Calculated properties

Formula  Space group  Case  Theory  Remark  Result
La6PAs5  C2/m  (010) surface, 12.9 Å film  HSE06  -  EA 3.43 eV
BiSb<sub>3</sub>V<sub>4</sub>O<sub>16</sub>  P2, monoclinic  -  HSE06  doubtful: the cell and its end members may not have kept one structure  alloy formation enthalpy from the Pbcn parent compounds BiVO<sub>4</sub> and SbVO<sub>4</sub> 2.611 meV atom⁻¹
LaPTe  Pnma, orthorhombic  (0 1 0)-oriented surface, 6.0 Å thick film  PBEsol  -  vacuum work function 4.00 eV
Be<sub>2</sub>Cd<sub>2</sub>Zn<sub>3</sub>S<sub>7</sub>  Cm, monoclinic  Cu-for-Cd substitution (Cu<sub>Cd</sub>) (site 2 of 2), site fraction 1/6  PBEsol  doubtful  total magnetic moment per cell 0.222 μ_B; maximum atom-resolved spin moment 0.086 μ_B
Mg<sub>2</sub>Y<sub>3</sub>CrS<sub>8</sub>  R-3m, rhombohedral  neutral S vacancy (V<sub>S</sub>) (next to 1 Mg and 3 Y), relative to the pure elements, supercell of 28 atoms  r2SCAN+rVV10  -  energy of formation 4.76 eV
Ba<sub>3</sub>AlN<sub>3</sub>  P6<sub>3</sub>/m, hexagonal  neutral Ba vacancy (V<sub>Ba</sub>), relative to the pure elements, supercell of 42 atoms  r2SCAN+D4  -  energy of formation 4.92 eV
CoAu<sub>5</sub>  -  (101)-cut slab, approximately 11 Å thick, {331} in cubic notation, with nickel replacing the outermost gold  HSE06  -  calculated band gap 0.00 eV
hexagonal ZrO  P-62m  H substituting for O, 1 in 18  r2SCAN  -  electronic density of states near the Fermi level (within about 0.4 eV) 0.191 states/eV per atom
ordered Ir<sub>4</sub>CuAl<sub>2.5</sub>Ga<sub>0.5</sub>  Amm2, orthorhombic  -  PBEsol  -  atomic volume 13.2 Å³/atom
IrSnS<sub>4</sub>  C2/m, monoclinic  two-dimensional structure, 1 monolayer  HSE12  -  calculated band gap 0.00 eV
C11b Cr2Al  I4/mmm  Cd substituting for Al, 1 in 9  MACE-MPA-0 (machine-learned potential)  -  ΔE<sub>sub</sub> 2.09 eV
CaAuBi  Cmc2<sub>1</sub>, orthorhombic  neutral Au vacancy (V<sub>Au</sub>), relative to the pure elements, supercell of 24 atoms  r2SCAN+D3(BJ)-ATM  doubtful: it includes the strain energy of another functional's geometry  energy of formation 0.44 eV